Simulation summary

OsAsTe [P21/c]
functional: r2SCAN, of the electrons alone, at long wavelengths
optical refractive index: 4.026
refractive index anisotropy (Δn): 0.387

Ac2SnTe4Se3 [Ama2], pair: Se Te
functional: PET-MAD scaled to r2SCAN+rVV10, in a cluster expansion on structures that the potential relaxed and DFT didn't
remark: or higher
DFT-scaled temperature for complete loss of chemical long-range order from an MLIP cluster expansion (CE): 4000 K

Hg2TaOF5 [P1, no. 1]
functional: hybrid DFT (HSE06)
theoretical bandgap energy: 4.27 eV

Pb2NbW2O8 [Pmmm]
functional: DFT (r2SCAN)
current spin polarization (I_maj − I_min)/(I_maj + I_min): 0.0 %
smallest principal plasma frequency: 1.60 eV
highest Drude plasma frequency along any direction: 4.90 eV
product of bulk resistivity and electron mean free path: 18.5 10⁻¹⁶ Ω m²
resistivity–mean free path product along the most favorable axis: 12.0 10⁻¹⁶ Ω m²
highest ρλ among the transport axes: 108.1 10⁻¹⁶ Ω m²

RhBe3 [P6_3/mmc, no. 194]
functional: DFT (r2SCAN)
theoretical bandgap energy: 0.00 eV

ZrSiTe [P4/nmm, no. 129]
functional: DFT-PBEsol
magnetic moment per atom: 0.00 μ_B/atom

SrCd3Ge [I4mm, no. 107]
functional: PBEsol with the coupling to phonons
Sommerfeld coefficient: 3.98 mJ/(mol K²)

Rb3TaO4 [I-42m, no. 121]
functional: DFT (r2SCAN)
volume: 22.9 A^3/atom

Li2PdAg2 [R-3m, no. 166]
functional: DFT (r2SCAN)
crystal density: 7.24 g cm⁻³
cohesive energy: 2.81 eV per atom
N(EF): 0.287 per eV per atom

RbCd(NO2)3 [R3]
functional: hybrid DFT (HSE06)
theoretical bandgap energy: 4.27 eV

Sc2MgRu [Fm-3m, no. 225]
functional: DFT (r2SCAN)
magnetic moment per atom: 0.00 μ_B/atom

RbCaIrH6 [P6_3mc, no. 186]
functional: DFT (r2SCAN)
magnetic moment per atom: 0.00 μ_B/atom